When a molecule of O2 occupying an interstice of the amorphous InGaZnO4 network (at a site beside a void where it rests at charge 0 as a triplet O2 molecule, with O bonded to no metal, and O bonded to no metal) is calculated with DD-PBE0 (remark: a learned potential made the glass; not checked against measurements, and a related check on crystals missed; one site in one model; includes a lasting rearrangement of the glass), the (0/2−) defect level below the bottom of the conduction band is 0.79 eV, the (0/1−) defect level below the bottom of the conduction band is 0.79 eV and the (1−/2−) defect level below the bottom of the conduction band is 0.79 eV. When an isolated neutral Na–Te atom pair (lowest electronic state found, classical scattering by the repulsive part of the potential, Na striking Te at rest, by laboratory energy) is calculated with scalar-relativistic r2SCAN (remark: not checked against measurements), the nuclear stopping cross section per target atom at a projectile energy of 118 eV is 111 eV Å², the nuclear stopping cross section per target atom at a projectile energy of 354 eV is 202 eV Å² and the nuclear stopping cross section per target atom at a projectile energy of 1180 eV is 334 eV Å². We ran r2SCAN meta-GGA on an In atom (bonded to 6 O; 3.72 Å from the defect) at interstitial H (charge -1; as H on metal; nearest metals Ga at 1.5 Å, Ga at 3.0 Å, In at 3.0 Å, Ga at 3.1 Å and Ga at 3.2 Å) in amorphous In-Ga mixed oxide with a molar In-to-Ga ratio of 3:1 (remark: such values missed their lab check, which had only other elements; a learned potential made the glass; usually not the lowest form at this charge) and found that its ¹¹⁵In quadrupole coupling C_Q (eQV_zz/h) is -311 MHz and its electric-field-gradient (EFG) asymmetry η is 0.10. We ran TASK on r2SCAN geometries on Si3Ge (P-4m2) with Sb on 12.5% of the Ge sites (1.5×10²¹ cm⁻³) (ordered alloy, periodic array of neutral dopants, at the undoped r2SCAN lattice, no spin-orbit coupling) (remark: the same calculation in HSE06 missed its lab check) and found that its electron optical mass parallel to c for the rigid-band host at equal carrier concentration is 0.487 m_0 and its optical effective mass for E ⊥ c (pure host, rigid bands, equal electron count) is 0.438 m_0. When the reaction RuO4 → RuO3* + O* at a full inhibitor layer of trimethoxy(propyl)silane (bound by Si(nPr)(OMe)3 → SiC6H15O3* + ½ H2; 1.9 per nm²), less one molecule per cell, on clean Ru(0001) surface (1.57 nm² cell) is calculated with optB88-vdW//r2SCAN+rVV10 (remark: not checked against measurements; its electronic state is in doubt), the reaction energy to the adsorbed products, relative to the separated reactants is -5.13 eV. When the gas-phase reaction Ru(iPr-amd)3 → Ru(iPr-amd)2 + iPr-amd (iPr-amd: N,N'-diisopropylacetamidinato) is calculated with PBE0-D3(BJ) (remark: not checked against measurements), the reaction enthalpy for bond cleavage at 298 K is 289.8 kJ/mol and the reaction entropy at 298 K and 1 bar is 253 J/(mol K). We ran RPBE//rev-vdW-DF2 on the surface step Mo(C2H5)Br3* + H* → MoBr3* + C2H6* on the (110) face of molybdenum (remark: a reactant or product has no intact minimum; further bonds break past the saddle) and found that its reaction barrier referenced to the separately adsorbed reactants is 0.88 eV. When Ta on Al's site in ScAl7N8 (space group Cm) (an ordered alloy, on the 2a site with 4 N neighbours at a mean 1.91 Å) is calculated with DD-RSH-CAM, the most positive thermodynamically stable charge state is 2 e. When Ga0.75Sc0.25N (wurtzite), Al content 8.33% of cation sites (stress-free, one quasi-random Ga32Sc12Al4N48 cell, lowest unconstrained path found for polarization reversal in 48 formula units) is calculated with HSE06 on r2SCAN+rVV10 geometries (remark: not checked against measurements), the energy barrier to polarisation reversal, ΔEb is 85.0 meV per formula unit. We ran r2SCAN meta-GGA on the oxygen vacancy (V_O) close to the interface of arsenic-terminated In0.5Ga0.5As(001) with Al2O3 (3.6 Å into the amorphous Al2O3 from interface 1, the upper As-terminated (001) face of In0.5Ga0.5As against Al2O3, at a site bonded to 3 Al) (remark: one site in one model; shallow levels aren't counted) and found that its equilibrium defect charge state across the full band gap of In0.5Ga0.5As is 0.00 e. We ran HSE06 ΔSCF on r2SCAN+rVV10 geometries on an O atom (bonded to H and C, and to Al of the surface) of intact adsorbed MeOH on am-Al2O3 with a surface OH concentration of 7.2 per nm² (coverage 0.90 per nm²) (remark: not checked against measurements; one small patch, and a learned potential made the glass; the surface is metastable, as it has a lower form) and found that its chemical shift ΔEb of the O 1s binding energy relative to O bound to H and C in gaseous methyl alcohol is 0.82 eV. We ran HSE06 hybrid DFT on tetragonal (P42/nmc) ZrO2 with Si on 6.25% of the cation sites and Ce on 6.25% of the cation sites (stress-free, one quasi-random Zr28Si2Ce2O64 cell) (remark: not checked against measurements; the tetragonal cell is distorted, and is tetragonal only on average; the cell is held, and may deform if free) and found that its orientationally averaged ε∞ is 4.66. When one impact of a neutral 15 eV Ar atom on Si(100)-2×1 fully covered by Br-Si-Si-Br dimers (incident along the normal, on a line that passes 0.93 Å from Br 2.1 Å above the top and 0.70 Å from Si at the top, slab at 0 K, depths below the host's highest atom, negative above it) is calculated with r2SCAN molecular dynamics (remark: one trajectory, not a mean), the distance between the projectile and the closest atom at time 51 fs is 2.93 Å, the distance between the projectile and the closest atom at time 63.3 fs is 2.80 Å, the distance between the projectile and the closest atom at time 76 fs is 2.60 Å, the distance between the projectile and the closest atom at time 90.4 fs is 2.29 Å, the distance between the projectile and the closest atom at time 123.4 fs is 3.38 Å and the distance between the projectile and the closest atom at time 138.4 fs is 4.10 Å. When CHC on O-precovered Rh(111) (7.9 O/nm²) (1.01 nm² cell) is calculated with optB88-vdW//rev-vdW-DF2 (remark: the same calculation in rev-vdW-DF2 missed its lab check on clean surfaces; the layer rearranges into a higher form than its reference, and a lower one may exist; the search may have missed a lower arrangement of the layer), the formation energy w.r.t. CH4(g) + H2(g) is 3.90 eV and the adsorption energy difference from the bare surface (positive if weaker) is 1.33 eV. When an isolated slab with 2 metal-atom layers built from bulk ferroelectric Pca21 HfO2 in the (001) orientation (polar axis c, with 2 H2O taken up on each face per 26 Å² cell, faces named by its polarization as cut) is calculated with one-shot HSE06 on r2SCAN+rVV10 orbitals and geometries (remark: not checked against measurements; the film left that phase as it relaxed, and what it became depends on the search; sensitive to the arrangement of H; the k-mesh can miss a band edge), the ionization energy I at the face with positive polarization charge is 5.80 eV, the ionisation energy at the polarisation's negative face is 5.81 eV, the electron affinity of the positive polar surface is 0.70 eV, the electron affinity of the negative polar surface is 0.71 eV and the theoretical band gap (counting any surface states) is 5.10 eV. We ran B3LYP-D4/C-PCM on the first intermediate in the aqueous cleavage of the Si-O bond of Si(OSiH3)F2-OSiH3 (a cluster model of SiO2) by HF with HCl (3 further explicit waters, etchant at 1 mol/L, its parts already together, associative path; at this point: adduct) and found that its Si(central)–O(leaving) bond length is 1.680 Å.